Calculated properties

Formula & Symmetry & System & Theory & Remark & Result \\
\hline
pristine (100) facet of TiN & - & one impact of a neutral 25 eV Ar atom, incidence along the surface normal, lateral distance 1.08 Å to an N at the top and 1.12 Å to a Ti 0.2 Å below the top, slab temperature 0 K, at peak projectile force & r²SCAN molecular dynamics & one trajectory, not a mean & force experienced by the projectile 31.5 eV/Å; distance between the projectile and the nearest Ti atom 1.68 angstrom; projectile depth d below the host's uppermost atom (d < 0 above it) -0.97 angstrom; projectile KE 6.91 eV \\
initially clean Mo(100) with 5.1 S atoms added per nm² & - & recoil ejection of Mo from the surface, Mo kicked along the outward surface normal, bonded to the surface by 9 Mo-Mo and 2 Mo-S bonds, 1.06 Å beneath the topmost atom, 0.79 nm² supercell, T = 0 K & RPBE on r²SCAN geometries & the same calculation in r2SCAN missed its lab check on differences between elements' cohesive energies & single-point removal energy of neutral Mo with no geometry optimization 6.24 eV \\
H atom in an interstitial position near the boundary between orthorhombic HfO2(100) and amorphous SiO2 & - & within amorphous SiO2, 2.8 Å off interface 2, attached to 1 O in charge state q = +1, to 1 Hf and 1 Si in charge state q = -1 & hybrid DFT (HSE06) & one site in one model; its depth differs with its charge & net spin moment, q = +1 0.00 Bohr magnetons; shortest bond distance from the H atom, to a neighbouring O, charge state +1 0.964 angstrom; IAO atomic charge of H for the defect in charge state +1 0.43 e \\
Bi/Ta co-substituted rutile TiO2 (1 Bi and 1 Ta per 16 f.u., each replacing one Ti) & - & lowest-energy config. found, stress = 0, SG C2, ideal rutile axes, a ≤ b & DFT (LDA) & the same calculation in r2SCAN+rVV10 missed its lab check; the rutile cell can't hold a distortion that may lower it; functionals disagree on how polar it is; the cell is polar, so this may be a frozen ferroelectric's response; undoped rutile TiO2 comes out much too soft & ω_soft (E ∥ a) 28 cm⁻¹; b-axis soft-mode frequency 28 cm⁻¹; soft-mode frequency ωs in the c direction 48 cm⁻¹; proportion of the ionic dielectric response along a arising from the soft phonon 0.13; soft-mode fraction of the ionic dielectric constant along b 0.13; soft-mode fraction of the ionic dielectric constant along c 0.50 \\
substrate-free ZrO2 film 6 cation layers thick, cut parallel to the (101) plane of the tetragonal P42/nmc crystal & - & Miller indices referred to the 3.6 × 3.6 × 5.2 Å cell, unpassivated, 1 Ce_Zr per 45 Å² surface cell, dopants in the second cation layer & r²SCAN+rVV10 & not checked against measurements & average bond-vector distortion on doping, cation layer 1 counted from the dopant side 0.22 angstrom; average bond-vector distortion on doping, cation layer 2 counted from the dopant side 0.14 angstrom; average bond-vector distortion on doping, cation layer 3 counted from the dopant side 0.06 angstrom; average bond-vector distortion on doping, cation layer 4 counted from the dopant side 0.02 angstrom; average bond-vector distortion on doping, cation layer 5 counted from the dopant side 0.01 angstrom; average bond-vector distortion on doping, cation layer 6 counted from the dopant side 0.02 angstrom \\
nickel interstitial in amorphous ZrO2 & - & EF halfway between the valence and conduction band edges & r²SCAN+rVV10 on r²SCAN geometries & not checked against measurements; a learned potential made the glass & stable charge state q 2 e \\
SiCH3* dissociation into CH3* and Si* on the Si/Ti-terminated Ti5Si3(0001) surface & - & - & optB88-vdW//rev-vdW-DF2 & not checked against measurements; the program warned about an electronic state & surface reaction energy ΔE, each adsorbate in its own cell -0.54 eV \\
the gas-phase protolysis GaF3 + (CH3)2NNH2 → Ga(CH3N(CH3)NH)F2 + HF & - & - & PBE0-D3(BJ)//ωB97X-D3(BJ) & - & ΔHr(T = 298 K) 22.3 kJ mol⁻¹ \\
an O vacancy in amorphous InGaZnO4 (cooled at 270 K/ps) & - & 168-atom sample no. 8 & HISS & a learned potential made the glass; not checked against measurements & energy of the conduction band minimum relative to the (+2/0) transition level, between each charge state's most favourable site 0.17 eV \\
HF + SiF3(SiH2F) → SiH3F + SiF4 (in water) & - & 1 M undissociated species in pure water, implicit solvent only & DLPNO-CCSD(T)/CBS//B3LYP-D4 plus ωB97M-V/SMD solvation & checked against only a few measurements; the continuum hydrates HF too weakly & G(products) − G(reactants) at 25 °C -150.8 kJ mol⁻¹ \\
Si3H8_ads + Cl_ads → SiH3SiH2SiH2_ads + HCl_ads on mixed Co/Si-terminated CoSi(100) pre-covered with 8.5 Cl per nm² & - & slab area 1.17 × 10⁻¹⁴ cm² per cell & optB88-vdW//rev-vdW-DF2 & the same calculation in rev-vdW-DF2 missed its lab check on clean surfaces' barriers; the barrier may be too high, as the path starts above the reactants' lowest state; the surface itself rearranges; the layer rearranges into a higher form than its reference, and a lower one may exist; it binds differently on the clean surface & transition-state destabilisation relative to the clean surface, both energies referenced to the gas (positive = less stable) 5.09 eV \\
cubic hafnium(III) nitride (HfN) & Fm-3m & rhodium diffusing by the vacancy mechanism, Hf-site substitutional–vacancy pair, vacancy also on the Hf site & optB86b-vdW on r²SCAN geometries & not checked against measurements; activation energies built on it missed their lab check & migration barrier in all three dimensions 2.79 eV; energy of the highest solute–vacancy exchange transition state above the lowest-energy solute–vacancy pair 0.91 eV \\
reactant complex of the gas-phase abstraction Rh(EtCp)(CO)2 + Cl → Rh(cyclo[C(CHCH3)CHCHCHCH])(CO)2 + HCl & - & doublet state & ωB97M-V//ωB97X-D3(BJ) & not checked against measurements & ΔH(298 K) relative to separated reactants -156.5 kJ mol⁻¹ \\
reaction Ru(CH2CHCHCH2)(PhEt)* → Ru(cyclo[C(CH2CH2)CHCHCHCHCH])(CH2CHCHCH2)* + H* on Ru(10-15) precovered with 11.8 H per nm² & - & 1.69 nm² cell, PhEt: ethylbenzene & harmonic transition-state theory on optB88-vdW//rev-vdW-DF2 & the same calculation in rev-vdW-DF2 missed its lab check on clean surfaces' barriers; an adsorbate's ring lies on the surface, and has nearly left its metal; may be too fast, as any rise to the separated fragments isn't counted & log10 of the forward rate constant in s⁻¹ at 200 °C 0.2; log10 of the forward rate constant in s⁻¹ at 300 °C 2.2; log10 of the forward rate constant in s⁻¹ at 400 °C 3.7 \\
a-SiC:H (42 at.% H, Si40C44H60) & - & reaction Si-C + HCl → Si-Cl + H-C of one molecule with one Si-C bond, at one typical 1.88 Å bond of the attacked SiC4 unit, leaving-group C attached to 2 H and 2 Si, its other bonds at 107°, 108° and 111° to this one & r²SCAN on r²SCAN+rVV10 geometries & not checked against measurements; the glass is a bond-switching model & initial-state energy (molecule next to the bond) referenced to the free gas and the bare glass -0.05 eV \\
ordered Hf0.5Zr0.5O2 & Pc & C_O–Y_Zr pair, polar orthorhombic phase, Hf and Zr in alternate (001) planes, charge 0, spin 1/2, on the O site with 2 Hf and 1 Zr at a mean 2.11 Å, about C1 symmetry, nucleus: Zr with 7 O at 2.00 to 2.27 Å and 1 C at 2.73 Å, 2.73 Å from the atom with the most spin & hybrid DFT (HSE06) & this charge is never the stable one & quadrupolar coupling constant of ⁹¹Zr 29.0 MHz; η_EFG 0.58; Voronoi atomic spin population ρ 0.013 electrons; d contribution to the site's PAW-sphere spin magnetisation 0.008 electrons \\
beta-Ga2O3 (010) (clean surface) & - & Cl atom (in Cl2HSi; bonded to Si) of reacted SiHCl3 (split into Cl2HSi (on Ga and O) and Cl (on Ga)), surface coverage 0.73 nm⁻² & PBEsol ΔSCF on r²SCAN+rVV10 geometries & its lab check passed, but had no case like this; the surface is metastable, as it has a lower form; other products may be lower & binding energy Eb of the chlorine 2p3/2 level with respect to the vacuum level of the surface without adsorbates (calibrated to one measured line) 206.33 eV \\
amorphous In-Ga-Zn oxide (In:Ga:Zn = 3:2:1) & - & In atom (with a share of the trapped electrons; neighbours O at 2.17, 2.18, 2.23, 2.25 and 2.27 Å; nearest metal Ga at 2.70 Å; 4.92 Å from the defect) at an O vacancy holding one H (charge -1; as H on metal; the missing O was bonded to 1 In and 2 Ga; nearest metals Ga at 1.8 Å, In at 2.4 Å, Ga at 2.8 Å, In at 3.4 Å and Ga at 3.5 Å) & LAK on r²SCAN geometries & such values missed their lab check, which had only other elements; a learned potential made the glass; it may ionize in a larger cell; metals trap two of the electrons, and in HSE06 such forms are almost never as stable as charge +1 & ¹¹⁵In quadrupolar coupling constant C_Q 136 MHz; quadrupolar asymmetry 0.86 \\
β-Si3N4(0001) with 6.0 NH2 and 6.0 NH per nm² & - & O atom (in C5CrO5; bonded to C; 2.4 Å above the adsorbate-free surface's top heavy atom; one of 4 alike) of the adsorbed product of the step Cr(CO)6 → Cr(CO)5* + CO, coverage 0.67 per nm² & PBEsol ΔSCF on r²SCAN+rVV10 geometries & its lab check passed, but had no case like this; the product may have lower forms; less sure, as electrons probably drifted into a level that the hole pulls down & binding energy Eb of the oxygen 1s level with respect to the vacuum level of the surface without adsorbates (calibrated to one measured line) 537.25 eV \\
rock-salt magnesium monoxide & - & Sc_Mg–v_O pair, charge 0, spin 1/2, about C2v symmetry, nucleus: Mg with 5 O at 2.07 to 2.13 Å, 2.94 Å from the atom with the most spin, mean of 2 alike & PBEsol on HSE06 geometries & - & ²⁵Mg NQCC -0.82 MHz; Voronoi atomic spin population ρ 0.015 electrons \\
freestanding (100)-oriented cubic fluorite CeO2 (Fm-3m) film 6 cation layers thick & - & O-to-N exchange at 3:2, 1× per face per 29 Å² cell & r²SCAN+rVV10 & not checked against measurements & average interatomic distance from N to its 4 cation neighbours inside the film 2.24 angstrom; mean Bader charge on N with 4 cation neighbors, film interior -1.32 e \\
Ir(MeCp)(cod) adsorbed on Ir(211) precovered with 7.7 CO per nm² & - & 1.82 nm² cell, cod: 1,5-cyclooctadiene & rev-vdW-DF2 & - & shortest C–Ir bond length between adsorbate and surface 2.18 angstrom; length of the longest Ir-C bond within the adsorbed species 2.42 angstrom; d_max(C-C) within the adsorbate 1.54 angstrom \\
bare Co(0001) & - & ordered monolayer of the thiol C6H5F9S (R-SH → RS* + ½ H2, R = 1H,1H,2H,2H-perfluorohexyl), 3.17 molecules per nm², 1 per cell & r²SCAN+rVV10 on rev-vdW-DF2 geometries & not checked against measurements & average reaction energy per adsorbate (uncoated surface and gas as reference, negative = favourable) -2.16 eV; substrate workfunction (WF) before SAM deposition 5.14 eV \\
gas-phase abstraction Mo((CH3)3CN)2(N(CH3)2)2 + CH3 → Mo((CH3)3CN)2(CH3NCH2)(N(CH3)2) + CH4 & - & - & r²SCAN-D4//ωB97X-D3(BJ) & the same calculation in ωB97M-V missed its lab check on activation energies & enthalpy barrier at 298 K with respect to the free reactants on the doublet potential energy surface 13.1 kJ mol⁻¹ \\
a-In–Ga–Zn–O with cation ratio In:Ga:Zn = 1:3:2 & - & metal with a share of the trapped electrons at interstitial H (charge -1; with two electrons trapped on metals) & HSE06 ΔSCF on r²SCAN geometries & not checked against measurements; a learned potential made the glass; some sites may ionize in a larger cell; some sites include a lasting rearrangement of the glass; most sites are probably less stable than at charge +1 & In 3d XPS BE shift variability between sites where the probed atom is In (1 SD, n = 27) 0.32 eV \\
monoclinic HfO2 & P21/c & Al on Hf's site next to W on Hf's site, charge 0, spin 1/2, about C1 symmetry, nucleus: W with 7 O at 1.93 to 2.20 Å, part of the defect and with the most spin & PBEsol on HSE06 geometries & transition-metal guests' couplings missed their lab check; the orbital term is left out, and may be large; the isotropic part lacks core polarization & dipolar hyperfine constant T(¹⁸³W) (A∥ = A_iso + 2T) 34.7 MHz \\
hydroxylated α-Al2O3(0001) slab carrying 15.3 bridging OH groups per square nanometer of surface & - & O atom (in C2H6AlO; bonded to C and Al; accepting an H bond from O) of the adsorbed product of the step O-AlMe2* + H2O2 → O-AlMe(OMe)* + H2O (earlier: AlMe3 monomer binds at O-H and loses Me as CH4), surface coverage 0.73 nm⁻² & PBEsol ΔSCF on r²SCAN+rVV10 geometries & not checked against measurements; the product may have lower forms & O 1s binding energy shift relative to the O atom bonded to H and O in gas-phase H2O2 -5.40 eV \\
wurtzite AlN & P63mc & Ca on Al's site next to Ti on Al's site, charge +1, spin 1/2, about C1 symmetry, nucleus: Al with 4 N at 1.85 to 1.90 Å, 1.9 Å from the atom with the most spin, the higher in isotropic coupling's size of 2 such & DD-PBE0 on HSE06 geometries & - & quadrupole coupling constant CQ(²⁷Al) 6.46 MHz; Voronoi atomic spin population ρ -0.005 electrons \\
polar orthorhombic (Pca21) Hf0.5Zr0.5O2 with Zn on 3.12% of the cation sites and W on 3.12% of the cation sites & - & stress-free, one quasi-random Hf15Zr15ZnWO64 cell & DFT (LDA) & not checked against measurements & direction-averaged optical permittivity 5.42 \\
CH3CHCHC(CH3)O on Al/Ru-terminated RuAl(110) & - & - & rev-vdW-DF2 & - & ΔZPE_ads 0.02 eV; q_Bader(ads) -0.92 e; ΔΦ upon adsorption (1 adsorbate per 1.01 nm²) -0.64 eV; largest harmonic frequency of the adsorbed species 3030 cm⁻¹ \\
cubic Y2O3 & Ia-3 & Co on Y's site, charge -2, spin 1, on the Y site with 6 O at a mean 2.28 Å, about C1 symmetry & hybrid DFT (HSE06) & - & integrated spin density summed over all Co sites 2.13 electrons; integrated spin density summed over all O sites -0.02 electrons; integrated spin density summed over all Y sites -0.11 electrons \\
polar Pca2₁ HfO2 with cation-site fractions of 3.12% Mg and 6.25% Ta & - & σ = 0, Hf29Ta2MgO64 SQS (one configuration), lowest path found for P reversal of 32 f.u., no constraint on the path & DFT (r2SCAN) & not checked against measurements & ferroelectric switching barrier 60.4 meV per formula unit \\